Crystal & Space group & Method & Lowest zone-centre optic mode frequency (negative when imaginary) [cm⁻¹] \\
\hline
HfRuN & P4/nmm & PBEsol & 118.7 \\